Simulation summary

We ran Stillinger-Weber (force field) on CdZn3SeTe3 in Amm2 and found that its polycrystalline shear modulus in the Voigt-Reuss-Hill approximation is 23.90 GPa, its VRH Young's modulus is 62.62 GPa, its VRH Poisson's ratio is 0.310, its longitudinal wave velocity of the polycrystalline aggregate is 3.915 km/s, its transverse elastic wave velocity in the polycrystal is 2.054 km/s and its elastic Debye temperature θ$_D$ is 224.6 K.

When monoclinic Zn$_3$CdS$_2$Se$_2$ in Cm, No. 8 is calculated with PET-OMat-S (machine-learned potential), the polycrystalline shear modulus in the Voigt-Reuss-Hill approximation is 24.71 GPa, the VRH Young's modulus is 64.87 GPa, the maximum zone-centre vibrational frequency of the computational cell is 289.7 cm⁻¹, the formation energy referenced to the Cm phases of Cd$_2$SSe and Zn$_2$SSe is 8.719 meV/atom, the VRH Poisson's ratio is 0.312 and the longitudinal wave velocity of the polycrystalline aggregate is 4.383 km/s.

We ran PET-OMat-S (machine-learned potential) on tetragonal Ca$_2$ZnPtN in P4/mmm, No. 123 and found that its polycrystalline shear modulus in the Voigt-Reuss-Hill approximation is 38.50 GPa, its VRH Young's modulus is 98.05 GPa, its C$_{11}$ is 126.2 GPa, its C$_{12}$ is 31.44 GPa, its C$_{13}$ is 46.17 GPa and its C$_{33}$ is 155.5 GPa.

We ran GGA-PBEsol on Rb2BaThS4 in P2/m and found that its polycrystalline shear modulus in the Voigt-Reuss-Hill approximation is 20.05 GPa, its VRH Young's modulus is 50.78 GPa, its VRH Poisson's ratio is 0.266, its longitudinal wave velocity of the polycrystalline aggregate is 3.759 km/s and its transverse elastic wave velocity in the polycrystal is 2.121 km/s.

We ran PET-OMAD-S (machine-learned potential) on orthorhombic WV$_3$C$_4$ in Amm2, No. 38 and found that its polycrystalline shear modulus in the Voigt-Reuss-Hill approximation is 51.23 GPa, its VRH Young's modulus is 142.7 GPa, its VRH Poisson's ratio is 0.392, its longitudinal wave velocity of the polycrystalline aggregate is 6.460 km/s, its transverse elastic wave velocity in the polycrystal is 2.719 km/s and its elastic Debye temperature θ$_D$ is 405.3 K.

We ran SevenNet-l3i5 (machine-learned potential) on orthorhombic Ce$_2$Co$_2$Si$_5$Ge in Amm2, No. 38 and found that its polycrystalline shear modulus in the Voigt-Reuss-Hill approximation is 45.18 GPa, its VRH Young's modulus is 121.0 GPa, its maximum zone-centre vibrational frequency of the computational cell is 438.1 cm⁻¹, its formation energy referenced to the I4mm phases of CeCoGe$_3$ and CeCoSi$_3$ is -4.107 meV/atom, its VRH Poisson's ratio is 0.339 and its longitudinal wave velocity of the polycrystalline aggregate is 5.473 km/s.

We ran MACE-MPA-0 (machine-learned potential) on tetragonal CaFePtSi$_2$ in I-4m2, No. 119 and found that its polycrystalline shear modulus in the Voigt-Reuss-Hill approximation is 67.72 GPa, its VRH Young's modulus is 170.2 GPa, its C$_{11}$ is 209.2 GPa, its C$_{12}$ is 56.65 GPa, its C$_{13}$ is 81.50 GPa and its C$_{33}$ is 193.5 GPa.

We ran MACE-MPA-0 (machine-learned potential) on tetragonal Ca$_3$AgIn$_2$ in P4/mmm, No. 123 and found that its polycrystalline shear modulus in the Voigt-Reuss-Hill approximation is 18.36 GPa, its VRH Young's modulus is 46.02 GPa, its C$_{11}$ is 49.47 GPa, its C$_{12}$ is 18.13 GPa, its C$_{13}$ is 26.18 GPa and its C$_{33}$ is 39.94 GPa.

When NiZnSn2O6 in R3 is calculated with SevenNet-l3i5 (machine-learned potential), the polycrystalline shear modulus in the Voigt-Reuss-Hill approximation is 50.99 GPa, the VRH Young's modulus is 137.2 GPa, the C$_{11}$ is 258.9 GPa, the C$_{12}$ is 134.9 GPa, the C$_{13}$ is 91.66 GPa and the C$_{33}$ is 200.7 GPa.

When NbPdGe in P63/mmc is calculated with SevenNet-0 (machine-learned potential), the polycrystalline shear modulus in the Voigt-Reuss-Hill approximation is 40.24 GPa, the VRH Young's modulus is 112.4 GPa, the C$_{11}$ is 240.6 GPa, the C$_{12}$ is 168.5 GPa, the C$_{13}$ is 141.2 GPa and the C$_{33}$ is 243.1 GPa.

When rhombohedral Cu$_4$SnSb in R-3m, No. 166 is calculated with GGA-PBEsol, the polycrystalline shear modulus in the Voigt-Reuss-Hill approximation is 10.44 GPa, the VRH Young's modulus is 30.31 GPa, the basal-plane Drude plasma energy ħω_p is 6.815 eV, the c-axis Drude plasma frequency is 6.664 eV, the bulk resistivity × MFP, basal plane is 10.12 10⁻¹⁶ Ω m² and the ρ$_{0λ}$ along c is 9.921 10⁻¹⁶ Ω m².

We ran PET-OMat-S (machine-learned potential) on monoclinic Y$_2$Co$_2$RhGe in C2/m, No. 12 and found that its polycrystalline shear modulus in the Voigt-Reuss-Hill approximation is 44.21 GPa, its VRH Young's modulus is 118.3 GPa, its maximum zone-centre vibrational frequency of the computational cell is 270.7 cm⁻¹, its formation energy referenced to the R-3m phases of Y$_2$Rh$_3$Ge and Y$_2$Co$_3$Ge is -3.162 meV/atom, its VRH Poisson's ratio is 0.338 and its longitudinal wave velocity of the polycrystalline aggregate is 4.789 km/s.